Computed values

Within r2SCAN with HSE06 band edges, AlSc on top of a-HfSiO4 (remark: a learned potential made the glass; doubtful) is found to have a p-type Schottky barrier height of 5.053 eV. Within r2SCAN with hybrid band edges, a film of a-Al0.5Mg0.5O0.91N0.23 on 4H-SiC (remark: a learned potential made the glass) is found to have a valence-edge offset (barrier for holes from the semiconductor into the insulator) of 1.719 eV. Within r2SCAN with HSE06 band edges, largely disordered BaIr on top of a-Al2O3, with 4.5 O/nm² at the interface (remark: a learned potential made the glass; doubtful) is found to have a p-type Schottky barrier height of 5.029 eV. Within r2SCAN with hybrid band edges, a film of a-Lu0.6Zr0.4O1.7 on GaN (remark: a learned potential made the glass) is found to have a valence-edge offset (barrier for holes from the semiconductor into the insulator) of 1.175 eV.